Computed values

SrPd (Pnma) | DFT (r2SCAN) (remark: metallic, and in good metals electrons carry most of the heat) | B/G ratio: 2.15 | vl: 3.45 km/s | S-wave velocity VS: 1.85 km/s | average sound velocity: 2.06 km/s | TD: 204 K | minimum lattice thermal conductivity κ_min: 0.44 W/m·K
C₁₂H₁₂Cl₂CuN₄O₁₀ (No. 2) | r2SCAN+rVV10 | compression modulus: 17 GPa
Ag₅Rh₂La₄ (No. 10) | DFT (r2SCAN) (remark: metallic, and in good metals electrons carry most of the heat) | B/G ratio: 3.42 | vl: 3.34 km/s | S-wave velocity VS: 1.53 km/s | average sound velocity: 1.73 km/s | TD: 177 K | minimum lattice thermal conductivity κ_min: 0.42 W/m·K
Zr4ZnSnC2 (P-6m2) | DFT (r2SCAN) | interband ε2 at 0.5 eV: 51 | interband ε2 at 0.75 eV: 35 | interband ε2 at 1 eV: 44 | interband ε2 at 1.25 eV: 26 | interband ε2 at 1.5 eV: 17 | interband ε2 at 2 eV: 16
PdPtSi2 (P21/m) | DFT (r2SCAN) | Pd 4d projected DOS at the Fermi level (states/eV per Pd atom): 0.17 | Pt 5d projected DOS at the Fermi level (states/eV per Pt atom): 0.17 | Si 3p projected DOS at the Fermi level (states/eV per Si atom): 0.20
Rh₆SiB₃ (No. 11) | DFT (r2SCAN) | resistivity × MFP, worst axis: 32.4 ×10⁻¹⁶ Ω m²
La3GdN4 (P1) | DFT (r2SCAN) | magnetization M: 0.9 μB/atom
Mn₃B₇O₁₃Br (No. 219) | r2SCAN+U | mean Bader atomic volume of manganese: 11.4 Å3 | mean Bader atomic volume of boron: 1.2 Å3 | mean Bader atomic volume of oxygen: 12.0 Å3 | mean Bader atomic volume of bromine: 32.9 Å3
Sn₂Ag₂LaCa₂ (No. 166) | DFT (r2SCAN) | compression modulus: 45 GPa
Mg2Ga3 (P4/mbm) | DFT (r2SCAN) | absorption cross section per unit volume of a small sphere in water from 400 to 700 nm: 6.5 μm²/μm³ | absorption cross section per unit volume of a small sphere in water from 700 to 1350 nm: 5.6 μm²/μm³
GaMgLa (No. 62) | DFT (r2SCAN) | interband ε2 at 3 eV: 10 | interband ε2 at 5 eV: 7.0
Sn₂AlSc₂ (No. 71) | DFT (r2SCAN) | absorption cross section per unit volume of a small sphere in water from 400 to 700 nm: 14 μm²/μm³ | absorption cross section per unit volume of a small sphere in water from 700 to 1350 nm: 4.8 μm²/μm³
Zn₂AgKCl₆ (No. 15) | r2SCAN+rVV10 | effective mass of holes in a direction inclined at 8° to [101̄]: 3.8 m0 | mh* along b: 10 m0 | effective mass of holes in a direction inclined at 29° to [101]: 12 m0
Rb3DyTm2O6 (C2/m) | DFT (r2SCAN) | effective electron mass in the a direction: 0.54 m0 | b-axis electron effective mass: 0.54 m0 | effective mass of electrons along the ab-plane normal: 0.65 m0
Cr₃YRa₂O₈ (No. 123) | r2SCAN+U | number of electrons in occupied 4d states per Y atom: 1.2 | centre of gravity of the occupied Y 4d states with respect to the Fermi energy: -4.68 eV | number of electrons in occupied 3d states per Cr atom: 4.2 | centre of gravity of the occupied Cr 3d states with respect to the Fermi energy: -3.13 eV | number of electrons in occupied 2p states per O atom: 5.1 | centre of gravity of the occupied O 2p states with respect to the Fermi energy: -3.67 eV
Co3Ge7 (Im-3m) | DFT (r2SCAN) | compression modulus: 139 GPa
BiMn(AsO4)2 (I-4m2) | DFT (r2SCAN) | TCW: 146 K
In₄Mg₂Ca (No. 139) | DFT (r2SCAN) | resistivity × MFP, worst axis: 13.0 ×10⁻¹⁶ Ω m²
Sr3Pd7Si2 (R-3m) | DFT (r2SCAN) | number of electrons in occupied 4d states per Pd atom: 9.4 | centre of gravity of the occupied Pd 4d states with respect to the Fermi energy: -3.30 eV | number of electrons in occupied 3p states per Si atom: 2.9 | centre of gravity of the occupied Si 3p states with respect to the Fermi energy: -4.16 eV
CoCaN (No. 123) | DFT (r2SCAN) | V/N: 15 Å3/atom
ZnNiHf₂ (No. 123) | DFT (r2SCAN) | calculated VBM–CBM gap: 0.0 eV
NpLi₂NaO₄ (No. 8) | DFT (r2SCAN) | heat of formation: -2.6 eV/atom
ordered Cs₁.₅K₀.₅O₃ (No. 167) | DFT (r2SCAN) | number of electrons in occupied 5p states per Cs atom: 5.9 | centre of gravity of the occupied Cs 5p states with respect to the Fermi energy: -8.98 eV | number of electrons in occupied 3p states per K atom: 6.0 | centre of gravity of the occupied K 3p states with respect to the Fermi energy: -13.96 eV | number of electrons in occupied 2p states per O atom: 4.4 | centre of gravity of the occupied O 2p states with respect to the Fermi energy: -4.13 eV
VW4Si10 (I4/mmm) | DFT (r2SCAN) | free-carrier plasma frequency: 2.65 eV | rms Fermi velocity ⟨v_F²⟩^(1/2): 4.53 ×10⁵ m/s | product of resistivity and mean free path: 33.6 ×10⁻¹⁶ Ω m² | min. plasma freq.: 1.93 eV | ħω_p (max): 2.94 eV | ρλ product along the best axis: 26.9 ×10⁻¹⁶ Ω m²
PaBr₅ (No. 14) | r2SCAN+rVV10 | splitting of the top two valence bands: 0.00 eV
BiZnSr₂P (No. 11) | r2SCAN+rVV10 | b-axis electron effective mass: 0.49 m0 | me* at 11° from the (100) plane normal: 0.56 m0 | electron mass 11° off the c-axis: 1.1 m0
Au₂YSi (No. 62) | DFT (r2SCAN) | density of states at the Fermi level: 0.30 per eV per atom
InZrPt₂ (No. 59) | DFT (r2SCAN) | principal component of the electric field gradient at the zirconium site: -1.05 ×10²¹ V/m² | quadrupole asymmetry parameter for zirconium: 0.53 | magnitude of the Zr quadrupole coupling constant: 4.45 MHz | highest-frequency Zr NQR line: 1.27 MHz | principal component of the electric field gradient at the indium site: -5.33 ×10²¹ V/m² | quadrupole asymmetry parameter for indium: 0.18
Co₃Fe₄ (No. 139) | DFT (r2SCAN) | heat of formation: -0.2 eV/atom
Mn2PdAl3 (P4/mmm) | DFT (r2SCAN) | compression modulus: 104 GPa
NaAsI₃ (No. 12) | r2SCAN+rVV10 | smallest arsenic–arsenic separation d_min: 2.48 Å | As–I nearest-neighbor distance: 2.59 Å | Na–I nearest-neighbor distance: 3.12 Å
ordered Sr₀.₅Ca₀.₅SnBr₄ (No. 10) | r2SCAN+rVV10 | V/N: 35 Å3/atom